| crystal | space group | functional | remark | result |
|---|---|---|---|---|
| K2LiO4P | C2/m | r²SCAN | - | E above hull 0.0 meV atom⁻¹; atomisation energy per atom 4.73 eV per atom; density 2.73 g/cm3 |
| Lu2CoGa8 | P4/mmm | r²SCAN | - | volume per atom 16.9 A^3/atom |
| Br8CuFe2Rb | C2/m | r2SCAN+U+rVV10 | - | formation enthalpy -0.81 eV per atom |
| Rb5RuO4F2 | Amm2 | r²SCAN | - | average Bader charge of Rb 0.86 e; average Bader charge of Ru 1.81 e; average Bader charge of O -1.09 e; average Bader charge of F -0.88 e |
| GeS3Sr | C2/m | r2SCAN+rVV10 | - | stiffness matrix element C11 55.7 GPa; stiffness matrix element C12 28.3 GPa; stiffness matrix element C13 32.5 GPa; stiffness matrix element C22 90.8 GPa; stiffness matrix element C23 31.5 GPa; stiffness matrix element C33 57.1 GPa |
| Co4Nb5P4 | I4/m | r²SCAN | - | volume per atom 13.2 A^3/atom |
| B4NbV | P6/mmm | r²SCAN | - | n(Nb 4d) per atom summed over filled states 4.1; niobium 4d band centre (filled states only, Fermi level at zero) -4.57 eV; n(V 3d) per atom summed over filled states 3.9; vanadium 3d band centre (filled states only, Fermi level at zero) -3.37 eV; n(B 2p) per atom summed over filled states 2.5; boron 2p band centre (filled states only, Fermi level at zero) -6.25 eV |
| OPb | Pmn2_1 | r2SCAN with spin–orbit coupling | - | SOC-induced valence-band spin splitting 0.00 meV; energy separation of the spin-split conduction bands 250 meV |
| BaMgSnS4 | Fdd2 | r2SCAN+rVV10 | - | barycentre of the filled part of the S 3p band referenced to the valence band edge Ev -1.39 eV |
| H4LiO14P4V | P-1 | r2SCAN+U+rVV10 shifted to the HSE06 gap | - | long-wavelength index of refraction 1.61; ε_inf 2.58; n at 589 nm 1.62; birefringence Δn at long wavelengths 0.065; Δn(589 nm) 0.070; V-number 65 |
| BeNaS3V | Cmcm | r²SCAN | - | electron m* (∥ b) 1.2 m_e; me* along a 2.0 m_e; electron effective mass along the c axis 33 m_e |
| KCdB3O6 | C2/c | r2SCAN shifted to the HSE06 gap | - | index of refraction at 589 nm for light polarized 6° from the c-axis 1.54; b-axis refractive index at 589 nm 1.63; refractive index n for 589 nm light polarised nearly normal to the b–c plane 1.64 |
| Cs3GaTe3 | C2/m | r2SCAN+rVV10 | - | average Bader volume of Cs 42.4 Å3; average Bader volume of Ga 18.1 Å3; average Bader volume of Te 56.2 Å3 |
| Ge3N2Th4 | C2/m | r²SCAN | - | colour parameter L* 70; a* 5; b* (CIELAB color) -2; CIELAB chroma C* 6 |
| CaNi4O6 | Cmcm | r2SCAN+U | - | volume magnetization μ0M 0.65 T; spin polarization ratio at the Fermi level 100 % |
| Pd5SbSc6 | Cmmm | r²SCAN | - | ρ × λ (worst axis) 25.9 ×10⁻¹⁶ Ω m² |
| Na4Ac3PuS8 | R-3m | r2SCAN+rVV10 | - | total magnetic moment per atom 0.31 μ_B/atom |
| Cu8O7 | Cm | r²SCAN | - | calculated Eg (insulating spin channel) 0.69 eV |
| CuIrLa2 | Amm2 | r²SCAN | - | ħω_p (intraband, unscreened) 4.60 eV; smallest principal Drude plasma energy ħω_p 3.94 eV; lowest plasmon frequency 10.49 eV; total solar absorptance of an opaque surface 43 %; luminous transmittance T_lum for a 10 nm thin film 24 %; width of the energy range where the principal components of Re ε differ in sign 0.00 eV |
| ScNbSi2 | P2/c | r²SCAN | - | ħω_p (intraband, unscreened) 2.59 eV; smallest principal Drude plasma energy ħω_p 2.35 eV; lowest plasmon frequency 18.29 eV; total solar absorptance of an opaque surface 46 %; luminous transmittance T_lum for a 10 nm thin film 24 %; width of the energy range where the principal components of Re ε differ in sign 0.00 eV |
| GeLa6Zn5 | Cmmm | r²SCAN | - | ε′(633 nm) -6.5; imaginary part of the relative permittivity at 633 nm 22 |
| AlRh9V2 | P4/mmm | r²SCAN | - | magnitude of the Al quadrupole coupling constant 1.07 MHz; highest Al NQR frequency 0.320 MHz |
| CuF6Sr | R-3m | r²SCAN | - | Sr 4d PDOS at EF (states/eV/Sr atom) 0.015; Cu 3d PDOS at EF (states/eV/Cu atom) 0.75; F 2p PDOS at EF (states/eV/F atom) 0.29 |
| Y4Ni3Si | Pmm2 | r²SCAN | - | width of the energy range where the principal components of Re ε differ in sign 0.00 eV; interband ε2 averaged over 800–2500 nm 38 |
| BNb4Zn | P4/mcc | r²SCAN | - | magnitude of the Zn quadrupole coupling constant 3.28 MHz; highest Zn NQR frequency 0.985 MHz; B-site Vzz 1.19 ×10²¹ V/m²; EFG asymmetry (B) 0.00; magnitude of the B quadrupole coupling constant 1.17 MHz; highest B NQR frequency 0.584 MHz |
| Au2Na2Te4Th | C2/m | r2SCAN+rVV10 | - | electron m* (∥ b) 0.36 m_e; electron effective mass me* at 18° to [10−1] 0.47 m_e; electron effective mass me* at 18° to [101] 0.87 m_e |
| Ga2NV6 | I4/mmm | r²SCAN | - | n(N 2p) per atom summed over filled states 4.1; nitrogen 2p band centre (filled states only, Fermi level at zero) -6.01 eV |
| SrAuInGa2 | Imm2 | r²SCAN | metallic, and in good metals electrons carry most of the heat | B/G ratio 2.19; longitudinal elastic wave velocity (vl) 3.62 km s⁻¹; transverse acoustic velocity 1.93 km s⁻¹; average speed of sound 2.15 km s⁻¹; T_Debye 226 K; minimum lattice thermal conductivity 0.52 W/(m K) |
| CsGaS3 | P2_1/c | r2SCAN+rVV10 | - | n(Cs 5p) per atom summed over filled states 6.0; barycentre of the filled part of the Cs 5p band referenced to the valence band edge Ev -7.83 eV; n(Ga 4s) per atom summed over filled states 1.0; barycentre of the filled part of the Ga 4s band referenced to the valence band edge Ev -7.39 eV; n(Ga 4p) per atom summed over filled states 1.7; n(S 3p) per atom summed over filled states 4.6 |
| K2ThSeS2 | C2/m | r2SCAN+rVV10 | - | calculated smallest direct band-gap energy Eg,dir 3.21 eV; calculated electronic band gap Eg with SOC included 3.08 eV |
| CrO4V | C2/m | r2SCAN+U | - | stiffness matrix element C46 -0.9 GPa |
| AlFe2La2 | P4/mbm | r²SCAN | - | intensity reflection coefficient at 450 nm 54 %; intensity reflection coefficient at 550 nm 59 %; intensity reflection coefficient at 633 nm 60 %; intensity reflection coefficient at 650 nm 61 % |